Computed values

TASK gives V_O with added H near the a-HfO2/a-SiO2 interface (0.8 Å from interface 1 on the amorphous SiO2 side) (remark: one site in one model; shallow levels aren't counted; the passivant doesn't stay bonded at the defect; includes a wider rearrangement of the stack) a stable charge with the Fermi level at the VBM of amorphous HfO2 of 3 e and a stable charge with the Fermi level at the CBM of amorphous HfO2 of -1 e.